Computed values

When a Zn atom (bonded to 4 O at 1.96 to 2.09 Å) in amorphous InGaZnO4 of low density (5.53 g/cm³) (defect-free, quenched sample 7) is calculated with r²SCAN (remark: such values missed their lab check; a learned potential made the glass), the quadrupole coupling C_Q of ⁶⁷Zn is -26.4 MHz and the field-gradient asymmetry η is 0.88.